Relaxed structures from a DFT study of the reaction O-H* + Hf(NMe2)4 → O-Hf(NMe2)3* + HNMe2 (first ligand exchange) on hydroxylated wurtzite ZnO(0001), with 5.6 bridging OH per nm²

They can include metastable forms and reference structures, such as a clean host or a free molecule. Learned potentials proposed many of the starting structures, and made any amorphous part.

A slab (C6H29HfN3O54Zn48), relaxed in r2SCAN+rVV10 with the first 54 atoms held:
141
Lattice="11.174 0 0 -5.587 9.677 0 0 0 30" pbc="T T F"
H 0.863 1.576 6
H 6.45 1.576 6
H 0.863 4.802 6
H 6.45 4.802 6
H 0.863 8.027 6
H 6.45 8.027 6
O 0.86 1.577 6.964
O 6.447 1.577 6.964
O 3.672 3.197 6.997
O 9.259 3.197 6.997
O 0.86 4.803 6.964
O 6.447 4.803 6.964
O -1.915 6.423 6.997
O 3.672 6.423 6.997
O 0.86 8.029 6.964
O 6.447 8.029 6.964
O -1.915 9.648 6.997
O 3.672 9.649 6.997
Zn 4.475 1.585 7.592
Zn 10.062 1.585 7.592
Zn 1.898 3.19 7.626
Zn 7.486 3.19 7.626
Zn -1.112 4.81 7.592
Zn 4.475 4.81 7.592
Zn -3.688 6.416 7.626
Zn 1.899 6.416 7.626
Zn -1.112 8.036 7.592
Zn 4.475 8.036 7.592
Zn -3.688 9.642 7.626
Zn 1.898 9.642 7.626
O 4.606 1.587 9.586
O 10.193 1.587 9.586
O 1.752 3.179 9.559
O 7.339 3.179 9.559
O -0.981 4.812 9.586
O 4.606 4.812 9.586
O 1.752 6.405 9.559
O 7.339 6.405 9.559
O -0.981 8.038 9.586
O 4.606 8.038 9.586
O -3.835 9.631 9.559
O 1.752 9.631 9.559
Zn 3.638 3.2 10.166
Zn 9.225 3.2 10.166
Zn -1.949 6.425 10.166
Zn 3.638 6.425 10.166
Zn -1.949 9.651 10.166
Zn 3.638 9.651 10.166
Zn 0.864 1.565 10.272
Zn 6.451 1.565 10.272
Zn 0.864 4.791 10.272
Zn 6.451 4.791 10.272
Zn 0.864 8.016 10.272
Zn 6.451 8.016 10.272
O 3.626 0.056 12.136
O 9.201 3.223 12.115
O 3.612 6.39 12.143
O -2.025 6.485 12.118
O 3.593 9.656 12.128
O 0.855 1.52 12.22
O 6.467 1.556 12.243
O 3.617 3.182 12.154
O 0.883 4.782 12.212
O 6.448 4.807 12.245
O 0.877 7.974 12.228
O 6.476 8.01 12.22
Zn -1.04 4.869 12.638
Zn 10.128 1.601 12.711
Zn 4.563 8.03 12.665
Zn -1.046 8.089 12.686
Zn 4.549 4.783 12.803
Zn 4.585 1.616 12.875
Zn 1.78 3.142 12.856
Zn 7.388 3.188 12.877
Zn 1.806 6.371 12.923
Zn -3.764 9.603 12.919
Zn 1.777 9.596 12.892
Zn 7.364 6.412 12.97
O -1.067 5.033 14.541
O 4.518 8.057 14.584
O -1.059 8.234 14.604
O 10.061 1.679 14.657
O 4.693 1.73 14.844
O 1.661 3.073 14.821
O 4.514 4.761 14.766
O 7.47 3.202 14.852
O 1.811 6.299 14.949
O 1.794 9.478 14.891
O -3.755 9.555 14.899
O 7.353 6.402 14.993
Zn -1.815 3.384 15.329
Zn -1.892 6.603 15.349
Zn 3.71 9.67 15.295
Zn 0.706 1.427 15.37
Zn 0.691 4.714 15.406
Zn 3.734 6.449 15.38
Zn 0.694 7.875 15.404
Zn 3.713 0.083 15.518
Zn 6.59 1.531 15.478
Zn 3.521 3.22 15.509
Zn 6.368 4.719 15.48
Zn 6.241 8.003 15.581
O 10.882 0.046 16.649
O -0.481 3.799 16.791
O -0.482 6.873 16.812
O 5.1 6.696 16.871
O 4.29 0.418 17.327
O 5.82 3.909 17.285
H -0.764 4.533 17.352
H 2.114 1.242 17.465
N 7.032 1.391 17.487
H 9.11 1.869 17.515
N 3.104 3.115 17.518
H -0.782 7.52 17.463
H 10.818 0.248 17.587
H 8.001 3.256 17.637
H 5.412 4.74 17.58
H 4.822 7.269 17.592
H 0.878 9.04 17.642
H 2.643 9.299 17.556
H 1.024 2.665 17.666
H 1.848 4.82 17.786
H 3.582 5.165 17.807
C 7.278 0.025 17.945
C 1.996 2.228 17.919
C 8.154 2.218 17.928
Hf 4.979 2.043 18.021
C 2.83 4.431 18.1
H 2.006 2.068 19.01
H 8.254 2.192 19.025
H 1.758 9.661 19.043
H 2.807 4.382 19.2
N 4.938 1.919 20.042
H 3.977 0.07 20.21
H 5.919 3.773 20.213
C 5.5 2.984 20.848
C 4.391 0.851 20.85
H 5.159 0.396 21.494
H 3.589 1.213 21.511
H 6.311 2.619 21.496
H 4.745 3.447 21.5
